First-principles data

We ran GGA-PBEsol on Li₃SeS₂ [No. 123] and found that its DOS near EF (about ±0.2 eV) is 0.293 states/eV per atom. We ran GGA-PBE on GaSb (gallium antimonide) [No. 123] and found that its DOS near EF (about ±0.2 eV) is 0.467 states/eV per atom. We ran GGA-PBE on ordered Si₂Ge₀.₅Sn₀.₅C [No. 6] (biaxially strained by +4.5% in the (100) plane, cell otherwise fixed) and found that its DOS near EF (about ±0.2 eV) is 0.240 states/eV per atom. We ran GGA-PBEsol on a sheet of TaSnS4 and found that its DOS near EF (about ±0.2 eV) is 0.419 states/eV per atom. We ran LDA on TaWS2Se2 [P-6m2] and found that its DOS near EF (about ±0.2 eV) is 0.462 states/eV per atom. When B2NAs [C2/m] (on the lattice of B2NP) is calculated with r2SCAN+rVV10 (remark: doubtful: the cells may differ in a second way, such as a distortion that only some of them made, so their differences needn't come from the stated change), the DOS near EF (about ±0.2 eV) is 0.263 states/eV per atom. When SrPbSn₂Se₆ [No. 123] is calculated with r²SCAN, the DOS near EF (about ±0.2 eV) is 0.395 states/eV per atom. When Sr2TiNbO6 [I4/m] (-3% biaxial strain in the (001) plane) is calculated with AM05, the DOS near EF (about ±0.2 eV) is 0.209 states/eV per atom, the strain energy Es is 24.00 meV atom⁻¹ and the ⟨σ∥⟩ (tension positive) is -10.45 GPa. We ran LAK on ordered W₀.₅Mo₁.₅N [No. 44] and found that its DOS near EF (about ±0.2 eV) is 0.515 states/eV per atom. When BiRuO₃ [No. 161] is calculated with AM05, the DOS near EF (about ±0.2 eV) is 0.618 states/eV per atom. We ran AM05 on SrBaRu2O6 [Fm-3m] (-4.5% biaxial strain in the (001) plane, other dimensions held) and found that its DOS near EF (about ±0.2 eV) is 0.829 states/eV per atom. We ran r2SCAN+D3(BJ) on Se [Pmma] (-3% biaxial strain in the (001) plane) and found that its DOS near EF (about ±0.2 eV) is 0.380 states/eV per atom, its average band velocity magnitude at EF is 10.83 10⁵ m/s and its ⟨σ∥⟩ (tension positive) is -5.158 GPa.